Computed values

Task: estimate the ωB97M-V//ωB97X-D3(BJ) result for the gas-phase reaction CoCp2 + Si(NH2)4 → Co(NH2)Cp + Si(NH2)3(cyclo[CHCHCHCHCH]) (second reactant: a molecular model of an amino group; surface modeled: silicon nitride) (remark: not checked against measurements).
Answer: reaction enthalpy at 298 K 169.2 kJ/mol, Gibbs energy of reaction at 100 °C and 1 bar 144.8 kJ/mol, Gibbs energy of reaction at 200 °C and 1 bar 138.3 kJ/mol, Gibbs energy of reaction at 300 °C and 1 bar 131.8 kJ/mol and Gibbs energy of reaction at 400 °C and 1 bar 125.3 kJ/mol

Task: estimate the ωB97M-V//ωB97X-D3(BJ) result for the gas-phase insertion Pt(CH3)3Cp + SiCl2 → Pt(SiCl2CH3)(CH3)2Cp (remark: this method missed its lab check on transition metals' reaction enthalpies).
Answer: reaction enthalpy at 298 K -294.8 kJ/mol, Gibbs energy of reaction at 100 °C and 1 bar -220.4 kJ/mol, Gibbs energy of reaction at 200 °C and 1 bar -200.2 kJ/mol, Gibbs energy of reaction at 300 °C and 1 bar -180.1 kJ/mol and Gibbs energy of reaction at 400 °C and 1 bar -160.2 kJ/mol

Task: estimate the ωB97M-V//ωB97X-D3(BJ) result for the gas-phase addition MoO2(C5H7O2)2 + HCHO → Mo(HCOO)(C5H7O2)2(OH) (acac: acetylacetonate) (remark: not checked against measurements).
Answer: reaction enthalpy at 298 K -124.2 kJ/mol, Gibbs energy of reaction at 100 °C and 1 bar -67.9 kJ/mol, Gibbs energy of reaction at 200 °C and 1 bar -52.2 kJ/mol, Gibbs energy of reaction at 300 °C and 1 bar -36.7 kJ/mol and Gibbs energy of reaction at 400 °C and 1 bar -21.2 kJ/mol

Q: What does ωB97M-V//ωB97X-D3(BJ) give for the gas-phase protonolysis Ni(acac)2 + HI → Ni(acac)I + Hacac (Hacac: acetylacetone (enol), acac: acetylacetonate) (remark: this method missed its lab check on transition metals' reaction enthalpies; a ground state's spin is unsure)?
A: The reaction enthalpy at 298 K is 10.4 kJ/mol, the Gibbs energy of reaction at 100 °C and 1 bar is -5.1 kJ/mol, the Gibbs energy of reaction at 200 °C and 1 bar is -9.4 kJ/mol, the Gibbs energy of reaction at 300 °C and 1 bar is -13.6 kJ/mol and the Gibbs energy of reaction at 400 °C and 1 bar is -17.6 kJ/mol.